orthorhombic La$_5$CuTi$_2$O$_7$S$_5$ (space group Pnma, #62) by r2SCAN -> number of electrons in occupied 5d states per La atom 1.4, lanthanum 5d band centre (filled states only, valence band top at zero) -3.51 eV, number of electrons in occupied 4f states per La atom 0.2, lanthanum 4f band centre (filled states only, valence band top at zero) -2.53 eV, number of electrons in occupied 3d states per Cu atom 9.7, copper 3d band centre (filled states only, valence band top at zero) -1.43 eV
orthorhombic SrCm$_2$O$_4$ (space group Cmcm, #63) by r2SCAN -> per-atom curium 6d orbital population (occupied states) 1.2, ε_6d − E$_{VBM}$ (Cm, occupied states) -2.97 eV, per-atom curium 5f orbital population (occupied states) 7.1, ε_5f − E$_{VBM}$ (Cm, occupied states) -1.05 eV, number of electrons in occupied 2p states per O atom 4.9, oxygen 2p band centre (filled states only, valence band top at zero) -2.52 eV
hexagonal SrIr$_6$Ge$_3$Si (space group P$\bar{6}$m2, #187) by r2SCAN -> number of electrons in occupied 3p states per Si atom 2.7, Si 3p-band center vs. E$_F$ (occupied states) -5.58 eV
monoclinic SbP$_4$O$_{12}$ (space group C2/c, #15) by r2SCAN -> number of electrons in occupied 2p states per O atom 4.8, oxygen 2p band centre (filled states only, valence band top at zero) -4.21 eV
monoclinic KTaOBr$_4$ (space group C2, #5) by r2SCAN+rVV10 -> number of electrons in occupied 4p states per Br atom 5.4, bromine 4p band centre (filled states only, valence band top at zero) -1.36 eV
orthorhombic Ti$_5$NbRu$_6$ (space group Immm, #71) by r2SCAN -> number of electrons in occupied 3d states per Ti atom 2.7, Ti 3d-band center vs. E$_F$ (occupied states) -2.94 eV, number of electrons in occupied 4d states per Nb atom 4.1, Nb 4d-band center vs. E$_F$ (occupied states) -3.63 eV, number of electrons in occupied 4d states per Ru atom 7.4, Ru 4d-band center vs. E$_F$ (occupied states) -3.32 eV
monoclinic BiGa$_2$O$_2$(AsO$_4$) (space group C2/c, #15) by r2SCAN -> number of electrons in occupied 6s states per Bi atom 1.8, bismuth 6s band centre (filled states only, valence band top at zero) -8.18 eV, number of electrons in occupied 6p states per Bi atom 1.2, bismuth 6p band centre (filled states only, valence band top at zero) -3.88 eV, number of electrons in occupied 4s states per Ga atom 0.5, gallium 4s band centre (filled states only, valence band top at zero) -6.22 eV
triclinic C$_{14}$H$_{13}$BrCl$_2$N$_2$O$_2$PtS (space group P$\bar{1}$, #2) by r2SCAN+rVV10 -> number of electrons in occupied 2p states per N atom 3.6, nitrogen 2p band centre (filled states only, valence band top at zero) -5.17 eV, number of electrons in occupied 1s states per H atom 0.6, hydrogen 1s band centre (filled states only, valence band top at zero) -5.94 eV, number of electrons in occupied 5d states per Pt atom 8.6, platinum 5d band centre (filled states only, valence band top at zero) -2.00 eV
Zr2VPtN (space group P4/mmm) by r2SCAN -> number of electrons in occupied 4d states per Zr atom 2.8, Zr 4d-band center vs. E$_F$ (occupied states) -2.74 eV, number of electrons in occupied 3d states per V atom 3.7, V 3d-band center vs. E$_F$ (occupied states) -1.74 eV, number of electrons in occupied 5d states per Pt atom 8.9, Pt 5d-band center vs. E$_F$ (occupied states) -3.64 eV
PrMg12 (space group I4/mmm) by r2SCAN -> number of electrons in occupied 5d states per Pr atom 3.1, Pr 5d-band center vs. E$_F$ (occupied states) -1.16 eV
orthorhombic CaYNi$_2$Ge$_4$ (space group Amm2, #38) by r2SCAN -> number of electrons in occupied 4d states per Y atom 2.1, Y 4d-band center vs. E$_F$ (occupied states) -2.83 eV, number of electrons in occupied 3d states per Ni atom 8.9, Ni 3d-band center vs. E$_F$ (occupied states) -2.32 eV, number of electrons in occupied 4s states per Ge atom 1.4, Ge 4s-band center vs. E$_F$ (occupied states) -9.08 eV
hexagonal NbTcSi (space group P$\bar{6}$2m, #189) by r2SCAN -> number of electrons in occupied 4d states per Nb atom 4.3, Nb 4d-band center vs. E$_F$ (occupied states) -3.28 eV, number of electrons in occupied 4d states per Tc atom 6.2, Tc 4d-band center vs. E$_F$ (occupied states) -3.14 eV, number of electrons in occupied 3p states per Si atom 2.8, Si 3p-band center vs. E$_F$ (occupied states) -4.44 eV
hexagonal Ca$_5$Sn$_3$ (space group P6$_3$/mcm, #193) by r2SCAN -> number of electrons in occupied 5s states per Sn atom 1.7, Sn 5s-band center vs. E$_F$ (occupied states) -6.77 eV, number of electrons in occupied 5p states per Sn atom 4.1, Sn 5p-band center vs. E$_F$ (occupied states) -1.29 eV
tetragonal La$_2$Ir$_4$CuAs$_3$ (space group P$\bar{4}$m2, #115) by r2SCAN -> number of electrons in occupied 3d states per Cu atom 9.7, Cu 3d-band center vs. E$_F$ (occupied states) -3.11 eV, number of electrons in occupied 4s states per As atom 1.5, As 4s-band center vs. E$_F$ (occupied states) -12.48 eV, number of electrons in occupied 4p states per As atom 3.5, As 4p-band center vs. E$_F$ (occupied states) -5.04 eV
rhombohedral SnS$_2$ (space group R$\bar{3}$m, #166) by r2SCAN+rVV10 -> number of electrons in occupied 5s states per Sn atom 1.2, tin 5s band centre (filled states only, valence band top at zero) -7.52 eV, number of electrons in occupied 5p states per Sn atom 2.0, number of electrons in occupied 3p states per S atom 4.5, sulfur 3p band centre (filled states only, valence band top at zero) -1.92 eV
monoclinic C$_{15}$H$_{17}$NO$_3$ (space group P2$_1$, #4) by r2SCAN+rVV10 -> number of electrons in occupied 2p states per N atom 3.3, nitrogen 2p band centre (filled states only, valence band top at zero) -4.83 eV
ScNi5Al7 (space group Imm2) by r2SCAN -> number of electrons in occupied 3d states per Sc atom 2.0, Sc 3d-band center vs. E$_F$ (occupied states) -2.09 eV, number of electrons in occupied 3d states per Ni atom 8.9, Ni 3d-band center vs. E$_F$ (occupied states) -2.26 eV, number of electrons in occupied 3p states per Al atom 2.4, Al 3p-band center vs. E$_F$ (occupied states) -3.96 eV
monoclinic Ba$_3$SiF (space group C2/m, #12) by r2SCAN+rVV10 -> number of electrons in occupied 5p states per Ba atom 6.0, Ba 5p-band center vs. E$_F$ (occupied states) -14.39 eV, number of electrons in occupied 3p states per Si atom 3.8, Si 3p-band center vs. E$_F$ (occupied states) -1.48 eV, number of electrons in occupied 2p states per F atom 5.7, F 2p-band center vs. E$_F$ (occupied states) -7.19 eV
rhombohedral KBa$_3$NbO$_6$ (space group R$\bar{3}$c, #167) by r2SCAN -> number of electrons in occupied 2p states per O atom 5.2, oxygen 2p band centre (filled states only, valence band top at zero) -1.24 eV
Sc4MgPd2Zn (space group R-3m) by r2SCAN -> number of electrons in occupied 3d states per Sc atom 1.9, Sc 3d-band center vs. E$_F$ (occupied states) -1.78 eV, number of electrons in occupied 4d states per Pd atom 9.3, Pd 4d-band center vs. E$_F$ (occupied states) -3.54 eV, number of electrons in occupied 3d states per Zn atom 9.9, Zn 3d-band center vs. E$_F$ (occupied states) -7.43 eV
triclinic TlPa$_2$Cl$_8$ (space group P$\bar{1}$, #2) by r2SCAN+rVV10 -> number of electrons in occupied 3p states per Cl atom 5.3, Cl 3p-band center vs. E$_F$ (occupied states) -5.10 eV
cubic KRuBr$_6$ (space group F$\bar{4}$3m, #216) by r2SCAN+rVV10 -> number of electrons in occupied 3p states per K atom 6.0, potassium 3p band centre (filled states only, valence band top at zero) -12.63 eV, number of electrons in occupied 4d states per Ru atom 6.3, ruthenium 4d band centre (filled states only, valence band top at zero) -3.89 eV, number of electrons in occupied 4p states per Br atom 5.3, bromine 4p band centre (filled states only, valence band top at zero) -1.92 eV
BaPtO3 (space group C2/m) by r2SCAN -> number of electrons in occupied 5p states per Ba atom 5.9, barium 5p band centre (filled states only, valence band top at zero) -11.85 eV, number of electrons in occupied 5d states per Pt atom 7.7, platinum 5d band centre (filled states only, valence band top at zero) -3.96 eV, number of electrons in occupied 2p states per O atom 5.0, oxygen 2p band centre (filled states only, valence band top at zero) -3.40 eV
orthorhombic RbNbWO$_6$ (space group Imma, #74) by r2SCAN -> number of electrons in occupied 2p states per O atom 4.9, oxygen 2p band centre (filled states only, valence band top at zero) -2.18 eV
Y4AuAsTe2 (space group P2/m) by r2SCAN+rVV10 -> number of electrons in occupied 4d states per Y atom 2.1, number of electrons in occupied 5d states per Au atom 9.5, Au 5d-band center vs. E$_F$ (occupied states) -5.27 eV, number of electrons in occupied 4s states per As atom 1.5, As 4s-band center vs. E$_F$ (occupied states) -11.11 eV, number of electrons in occupied 4p states per As atom 4.0
orthorhombic VMo (space group Imma, #74) by r2SCAN -> number of electrons in occupied 3d states per V atom 3.9, V 3d-band center vs. E$_F$ (occupied states) -1.61 eV, number of electrons in occupied 4d states per Mo atom 5.4, Mo 4d-band center vs. E$_F$ (occupied states) -2.29 eV
monoclinic LaCe$_3$Pr$_2$N$_6$ (space group C2/m, #12) by r2SCAN -> number of electrons in occupied 4f states per Ce atom 1.0, Ce 4f-band center vs. E$_F$ (occupied states) -1.13 eV, number of electrons in occupied 5d states per Pr atom 1.6, Pr 5d-band center vs. E$_F$ (occupied states) -2.52 eV, number of electrons in occupied 2p states per N atom 4.0, N 2p-band center vs. E$_F$ (occupied states) -2.66 eV
Pt2AgAu4 (space group P1) by r2SCAN -> number of electrons in occupied 5d states per Pt atom 9.2, Pt 5d-band center vs. E$_F$ (occupied states) -2.60 eV, number of electrons in occupied 4d states per Ag atom 9.8, Ag 4d-band center vs. E$_F$ (occupied states) -4.46 eV, number of electrons in occupied 5d states per Au atom 9.7, Au 5d-band center vs. E$_F$ (occupied states) -4.30 eV
Ba2AgGa4Sn3 (space group P-4m2) by r2SCAN -> number of electrons in occupied 4p states per Ga atom 2.3, Ga 4p-band center vs. E$_F$ (occupied states) -3.26 eV, number of electrons in occupied 5s states per Sn atom 1.3, Sn 5s-band center vs. E$_F$ (occupied states) -7.77 eV, number of electrons in occupied 5p states per Sn atom 2.9, Sn 5p-band center vs. E$_F$ (occupied states) -3.34 eV
C14H14N2O4S (space group P-1) by r2SCAN+rVV10 -> number of electrons in occupied 2p states per N atom 2.8, nitrogen 2p band centre (filled states only, valence band top at zero) -6.64 eV, number of electrons in occupied 3p states per S atom 1.5, sulfur 3p band centre (filled states only, valence band top at zero) -7.51 eV
hexagonal UNbB$_4$ (space group P6/mmm, #191) by r2SCAN -> number of electrons in occupied 6d states per U atom 2.6, U 6d-band center vs. E$_F$ (occupied states) -4.07 eV, number of electrons in occupied 5f states per U atom 2.9, U 5f-band center vs. E$_F$ (occupied states) -1.18 eV, number of electrons in occupied 4d states per Nb atom 4.0, Nb 4d-band center vs. E$_F$ (occupied states) -4.09 eV
tetragonal GeSe (space group I4/m, #87) by r2SCAN+rVV10 -> number of electrons in occupied 4s states per Ge atom 1.8, germanium 4s band centre (filled states only, valence band top at zero) -6.86 eV, number of electrons in occupied 4p states per Ge atom 2.0, number of electrons in occupied 4p states per Se atom 4.3, selenium 4p band centre (filled states only, valence band top at zero) -2.90 eV